freestanding Hf₀.₅Zr₀.₅O₂ membrane with (101) faces and 8 cation layers, derived from the polar oIII polymorph (Pca2_1), polar direction c, Hf/Zr/Hf/Zr plane sequence, each surface loses 2 O per 37 Å² cell and gains 2 F per O lost by r2SCAN+rVV10 (remark: not checked against measurements; it may have no barrier to the lower form; only metastable) → mean bond length of F bound to 1 cation (at the polarization's positive face) 1.89 Å, mean Bader charge of F bound to 1 cation (at the polarization's positive face) -0.68 e, mean bond length of F bound to 2 cations (at the polarization's positive face) 2.17 Å, mean Bader charge of F bound to 2 cations (at the polarization's positive face) -0.76 e, mean bond length of O bound to 3 cations (at the polarization's positive face) 2.09 Å, mean Bader charge of O bound to 3 cations (at the polarization's positive face) -1.28 e
free-standing (100) film of 6 cation layers cut from body-centred tetragonal (P42/mnm) GaN, indices based on a 5.5 × 5.5 × 3.2 Å unit cell, 2×1 supercell, coverage of 2 HF per 35 Å² on each side by r2SCAN+rVV10 (remark: not checked against measurements) → mean bond length of F bound to 1 cation (at the surface) 1.78 Å, mean Bader charge of F bound to 1 cation (at the surface) -0.74 e, mean bond length of N bound to 4 cations (at the surface) 1.94 Å, mean Bader charge of N bound to 4 cations (at the surface) -1.62 e, mean bond length of NH bound to 3 cations (at the surface) 1.96 Å, mean Bader charge of NH bound to 3 cations (at the surface) -1.04 e
m-ZrO₂ (-101) slab in vacuum (P21/c, 8 cation layers), per face and per 35 Å² cell: 1 O exchanged, each for 2 F by r2SCAN+rVV10 (remark: not checked against measurements) → mean bond length of F bound to 1 cation (at the surface) 1.90 Å, mean Bader charge of F bound to 1 cation (at the surface) -0.68 e, mean bond length of F bound to 2 cations (at the surface) 2.19 Å, mean Bader charge of F bound to 2 cations (at the surface) -0.76 e, mean bond length of O bound to 3 cations (at the surface) 2.11 Å, mean Bader charge of O bound to 3 cations (at the surface) -1.31 e
freestanding HfO₂ membrane with (101) faces and 8 cation layers, derived from the polar oIII polymorph (Pca2_1), polar axis [001], (1×2) surface cell of 73 Å² with 3 × (F⁻ adsorbed on the P+ surface, F substituted for O on the P− surface) by r2SCAN+rVV10 (remark: not checked against measurements) → mean bond length of F bound to 1 cation (at the polarization's negative face) 1.92 Å, mean Bader charge of F bound to 1 cation (at the polarization's negative face) -0.70 e, mean bond length of F bound to 2 cations (at the polarization's negative face) 2.14 Å, mean Bader charge of F bound to 2 cations (at the polarization's negative face) -0.77 e, mean bond length of O bound to 2 cations (at the polarization's negative face) 2.01 Å, mean Bader charge of O bound to 2 cations (at the polarization's negative face) -1.31 e
a free-standing (0001) film of 2 cation layers cut from wurtzite (P63mc) AlN, 2×2 cell, with 3 × (F⁻ added on the positive face and H⁺ added on the negative face) per 33 Å² cell by r2SCAN+rVV10 (remark: not checked against measurements) → mean bond length of F bound to 1 cation (at the polarization's positive face) 1.66 Å, mean Bader charge of F bound to 1 cation (at the polarization's positive face) -0.85 e, mean bond length of F bound to 2 cations (at the polarization's positive face) 1.91 Å, mean Bader charge of F bound to 2 cations (at the polarization's positive face) -0.89 e, mean bond length of N bound to 4 cations (at the polarization's positive face) 1.90 Å, mean Bader charge of N bound to 4 cations (at the polarization's positive face) -2.39 e